Computed values

Task: estimate the LDA result for Ag$_{2}$In$_{5}$Al (space group I4/mmm) (remark: doubtful: it includes the strain energy of another functional's geometry).
Answer: formation energy 0.10 eV per atom

Q: What does LC-ωPBE give for Ca$_{2}$BiIO$_{6}$ (space group R3)?
A: The calculated smallest direct gap is 8.055 eV, the shear modulus (Hill average) is 23.27 GPa, the Young's modulus (Hill average) is 62.37 GPa, the elastic constant C11 is 118.7 GPa, the elastic constant C12 is 59.01 GPa and the elastic constant C13 is 42.06 GPa.

Q: What does GFN1-xTB (tight binding) give for SiGe (space group Amm2)?
A: The volume is 23.1 Å³ per atom.

Task: estimate the PBEsol+DMFT result for SrRuCdH$_{6}$ (space group R3m).
Answer: largest lasting moment of a d shell in the paramagnet 0.039 μB and largest instantaneous moment of a d shell 1.231 μB

Task: estimate the PBEsol result for Li$_{3}$SbTe$_{4}$ (space group I-42m).
Answer: calculated smallest direct gap 0.838 eV

Q: What does r2SCAN give for VNiIrPt (space group Pmmm) (remark: doubtful)?
A: The lowest optical phonon at the zone centre (negative if imaginary) is 99.78 cm⁻¹.

Task: estimate the r2SCAN+D3(BJ) result for Sr$_{2}$GaAl (space group R3m).
Answer: volume 34.8 Å³ per atom

Task: estimate the HSE06 result for Sc2SbP (space group P63/mmc).
Answer: volume 21.9 Å³ per atom

Task: estimate the PET-OMAD-S (machine-learned potential) result for Cu$_{2}$ZrBi$_{2}$ (space group P-3m1).
Answer: formation energy -0.11 eV per atom

Task: estimate the PET-OMat-S (machine-learned potential) result for Pt$_{5}$SiP (space group P4/mmm) (remark: without LO-TO splitting).
Answer: highest zone-center phonon 358 cm⁻¹

Task: estimate the PBEsol result for InAl$_{3}$P$_{2}$As$_{2}$ (space group P-4m2) (uniaxially strained by +2% along [110]) (remark: without LO-TO splitting).
Answer: highest zone-center phonon 412 cm⁻¹

Q: What does rigid-ion Morse (force field) give for BaAl$_{2}$TiO$_{6}$ (space group R-3)?
A: The shear modulus (Hill average) is 43.51 GPa, the Young's modulus (Hill average) is 113.6 GPa, the elastic constant C11 is 260.5 GPa, the elastic constant C12 is 97.63 GPa, the elastic constant C13 is 36.40 GPa and the elastic constant C33 is 113.2 GPa.

Task: estimate the PBEsol result for Rb$_{4}$AlGa$_{3}$Si$_{2}$Ge$_{2}$ (space group Imm2).
Answer: lowest optical phonon at the zone centre (negative if imaginary) 44.72 cm⁻¹

Q: What does WC give for Ga$_{4}$GeSb$_{2}$Te (space group I-42m) (remark: doubtful: it includes the strain energy of another functional's geometry)?
A: The formation energy is -0.14 eV per atom.

Q: What does vdW-DF-cx give for orthorhombic tin monosulfide (space group Pnma) (+2.4% (010) biaxial strain, out-of-plane dimension fixed) (remark: doubtful: it relaxed to a cell whose proportions differ from the given one's by over 8%)?
A: The calculated smallest direct gap is 0.869 eV.
When unstrained SnS (orthorhombic, Pnma) is measured, the smallest direct gap is 1.3 eV.

Q: What does PET-OMAD-S+D3(BJ) (machine-learned potential) give for Ba$_{2}$La$_{4}$SO$_{7}$ (space group R3m) ((0001) plane strained biaxially by +3%)?
A: The lowest optical phonon at the zone centre (negative if imaginary) is 27.94 cm⁻¹.

Q: What does r2SCAN give for LiSrP (space group P4/nmm)?
A: The formation energy is -1.15 eV per atom.

Task: estimate the SOGGA result for TiMo$_{2}$Ru (space group Immm) (in the unit cell of TiV$_{2}$Ru).
Answer: calculated band gap 0.00 eV

Q: What does r2SCAN+rVV10 give for WTaTe$_{4}$ (space group R3m)?
A: The density is 9.131 g/cm³, the mean distance to the nearest neighbour is 2.758 Å, the lattice constant a is 3.617 Å, the lattice constant c is 42.13 Å and the mean distance from the Ta site to its 6 nearest neighbours is 2.780 Å.

Q: What does EAM (force field) give for W$_{5}$Au (space group Cmmm) (remark: without LO-TO splitting)?
A: The highest zone-center phonon is 206 cm⁻¹.

Task: estimate the SG4 result for Ti$_{4}$TaV$_{3}$C$_{4}$ (space group R3m).
Answer: volume 12.1 Å³ per atom

Q: What does MACE-MPA-0 (machine-learned potential) give for Zr4PtCu (space group Cmmm)?
A: The bulk modulus is 144 GPa.

Task: estimate the PBEsol result for Nb$_{4}$C$_{3}$ (space group I4/mmm).
Answer: density of states within about 0.2 eV of the Fermi level 0.411 states/eV per atom

Task: estimate the optB88-vdW result for CaMg$_{3}$Te$_{4}$ (space group Pm-3m).
Answer: formation energy -1.12 eV per atom

Q: What does PBEsol+U give for TiGeN$_{2}$O (space group Cc)?
A: The volume is 15.6 Å³ per atom.

Q: What does HSE03 give for Ga$_{6}$PAs$_{5}$ (space group P3m1)?
A: The calculated band gap is 1.28 eV.

Q: What does r2SCAN give for Pt$_{3}$Ag (space group I4/mmm)?
A: The phonon-limited resistivity at 300 K is 22.9 μΩ cm.

Task: estimate the HSE06 result for Ag2CdVS2Te2 (space group Fmm2).
Answer: magnetic moment 0.13 μB per atom

Q: What does PBEsol give for BeZnGe$_{2}$As$_{4}$ (space group I-4)?
A: The volume is 20.9 Å³ per atom.

Q: What does r2SCAN+rVV10 give for ScHf$_{2}$Zr$_{2}$ (space group C2/m)?
A: The volume is 22.8 Å³ per atom.

Task: estimate the r2SCAN result for In2CF2 (space group P-3m1).
Answer: formation energy -1.00 eV per atom

Q: What does HSE03+SOC give for Ti2Nb (space group I4/mmm)?
A: The volume is 17.3 Å³ per atom.